r2SCAN+rVV10 run on OTeZr (P4/nmm, #129), 600 K finished: frequency below which heat is carried in 100 nm grains (50%) = 83 cm-1, frequency below which heat is carried in 100 nm grains (90%) = 456 cm-1
r2SCAN+U run on Ba3CrNb2O9 (P-3m1), at 600 K finished: frequency below which heat is carried in 100 nm grains (50%) = 87 cm-1, frequency below which heat is carried in 100 nm grains (90%) = 357 cm-1
r2SCAN run on La4Zr3O12 (P-1), at 300 K finished: frequency below which heat is carried in 100 nm grains (50%) = 69 cm-1, frequency below which heat is carried in 100 nm grains (90%) = 194 cm-1
r2SCAN+U run on Ba₄FeO₈Ru (Cmmm, #65), 600 K finished: frequency below which heat is carried in 100 nm grains (50%) = 61 cm-1, frequency below which heat is carried in 100 nm grains (90%) = 248 cm-1
r2SCAN+rVV10 run on As₂Ba₂Mg (Cmc2₁, #36), 600 K finished: frequency below which heat is carried in 100 nm grains (50%) = 39 cm-1, frequency below which heat is carried in 100 nm grains (90%) = 96 cm-1
r2SCAN run on α-triphosphorus pentanitride (C2/c, #15), 300 K finished: frequency below which heat is carried in 100 nm grains (50%) = 196 cm-1, frequency below which heat is carried in 100 nm grains (90%) = 474 cm-1
r2SCAN run on KNaO₃Ti (C2/c, #15), 300 K finished: frequency below which heat is carried in 100 nm grains (50%) = 83 cm-1, frequency below which heat is carried in 100 nm grains (90%) = 461 cm-1
r2SCAN run on ScSeS (P-1), at 600 K finished: frequency below which heat is carried in 100 nm grains (50%) = 67 cm-1, frequency below which heat is carried in 100 nm grains (90%) = 241 cm-1
r2SCAN+rVV10 run on GaInSSe (P-3m1, #164), 600 K finished: frequency below which heat is carried in 100 nm grains (50%) = 61 cm-1, frequency below which heat is carried in 100 nm grains (90%) = 103 cm-1
r2SCAN+rVV10 run on CrPSeS3 (C2/m), at 600 K finished: frequency below which heat is carried in 100 nm grains (50%) = 55 cm-1, frequency below which heat is carried in 100 nm grains (90%) = 143 cm-1
r2SCAN run on PrBO3 (Pnma), at 600 K finished: frequency below which heat is carried in 100 nm grains (50%) = 79 cm-1, frequency below which heat is carried in 100 nm grains (90%) = 299 cm-1
r2SCAN run on Ca₃N₃Nb (Cmcm, #63), 300 K finished: frequency below which heat is carried in 100 nm grains (50%) = 95 cm-1, frequency below which heat is carried in 100 nm grains (90%) = 258 cm-1
r2SCAN run on Ca8N4S (F-43m), at 600 K finished: frequency below which heat is carried in 100 nm grains (50%) = 58 cm-1, frequency below which heat is carried in 100 nm grains (90%) = 179 cm-1
r2SCAN+rVV10 run on Ba₂BiInSe₅ (Cmc2₁, #36), 300 K finished: frequency below which heat is carried in 100 nm grains (50%) = 38 cm-1, frequency below which heat is carried in 100 nm grains (90%) = 98 cm-1
r2SCAN run on La3Gd5O12 (I212121), at 300 K finished: frequency below which heat is carried in 100 nm grains (50%) = 57 cm-1, frequency below which heat is carried in 100 nm grains (90%) = 129 cm-1
r2SCAN+rVV10 run on ErSe₂Tl (R-3m, #166), 300 K finished: frequency below which heat is carried in 100 nm grains (50%) = 55 cm-1, frequency below which heat is carried in 100 nm grains (90%) = 149 cm-1